DFT results

Formula; Functional; Remark; Thermochemical threshold E_th(0 K) [eV]
the gas-phase dissociative electron attachment e⁻ + Al(iPr)Cl → AlCl + iPr⁻; ωB97M-V//ωB97X-D3(BJ); not checked against measurements; 1.20